amorphous phase of In-Ga-Zn-O with 3:2:1 cation stoichiometry, O atom (neighbours Ga at 1.81 Å (which has 4 O), In at 2.10 Å (5 O), In at 2.18 Å (5 O), In at 2.61 Å (6 O)), pristine structure from quench run 1, 1 eV line broadening, absolute energy scale set by the measured peak of ZnO
functional: r2SCAN with half a core hole
remark: such values missed their lab check; a learned potential made the glass
rising-edge energy at 0.25 Mb in the O K-edge absorption spectrum: 531.77 eV
E_centroid (O K-edge XAS, 528–548 eV): 538.95 eV
position of the 1st of 4 absorption peaks at the O K edge: 533.7 eV
photon energy of O K-edge absorption peak 2 of 4: 536.8 eV
oxygen K-edge NEXAFS peak position (3rd peak out of 4): 540.1 eV
4th peak energy in O K-XANES (of 4 peaks): 542.7 eV

amorphous phase of In-Ga-Zn-O with 1:1:2 cation stoichiometry, O atom (of those within 4 Å) whose 1s level changes most at an O vacancy (charge 0)
functional: LAK with a full core hole on r2SCAN geometries
remark: such values missed their lab check; a learned potential made the glass; some sites may ionize in a larger cell; some sites aren't minima in HSE06; some sites include a lasting rearrangement of the glass
O K-edge XAS onset energy averaged over 32 sites (at a cross section of 0.25 Mb, broadened by 1 eV, aligned to the experimental ZnO peak): 531.83 eV
minimum O K-edge absorption onset over 32 sites (cross-section threshold 0.25 Mb, 1 eV broadening, calibrated to the measured ZnO peak): 530.74 eV
max E_onset of the O K edge (32 sites, σ_abs = 0.25 Mb, broadening 1 eV, aligned to exp. ZnO peak): 532.65 eV
1σ scatter of the O K-edge XAS onset over 32 sites: 0.44 eV
site-averaged oxygen K-edge X-ray absorption onset for the 4 atoms bound to 2 gallium and 1 zinc (taken at 0.25 Mb after 1 eV broadening and calibration to the experimental peak of ZnO): 532.20 eV
site-averaged oxygen K-edge X-ray absorption onset for the 3 atoms bound to 1 gallium and 3 zinc (taken at 0.25 Mb after 1 eV broadening and calibration to the experimental peak of ZnO): 532.27 eV